Simulation summary

compound  method  γ_int [J/m^2]
Sm–InAlP2 (110) interface  r²SCAN  -2.54